A recoiling Al atom in aluminum fluoride (α-AlF3, coordination 6 (F), 176-atom cell at 0 K, knock-on direction ≈3° from [0001] and 52° from the nearest bonded neighbour, miss distance 1.4 Å to the F atom 1.1 Å ahead, single run with 9.09 eV recoil energy) was studied in DFT-r2SCAN (remark: not checked against measurements), where its stored energy of the relaxed damage equals 5.38 eV.

Within DFT-r2SCAN, a recoiling Si atom in cubic GeSi (F-43m) (PKA coordinated by 4 Ge, 144-atom supercell, 0 K, recoil direction [-1 0.15 0.55], 46° from the direction to a bonded neighbor, impact parameter 1.1 Å with the Ge atom 4.5 Å ahead, single trajectory, PKA energy 29.7 eV) (remark: not checked against measurements) is found to have a stored energy of the relaxed damage of 2.95 eV.

A recoiling Ga atom in cubic gallium antimonide (F-43m) (11.9 eV PKA bonded to 4 Sb, 144-atom supercell, 0 K, recoil along [1 1 0.17], 28° from the direction to a bonded neighbor, impact parameter 0.5 Å relative to the Ga atom 4.3 Å ahead, single trajectory) was studied in HSE06 on r2SCAN geometries (remark: not checked against measurements), where its stored energy of the relaxed damage equals 4.97 eV.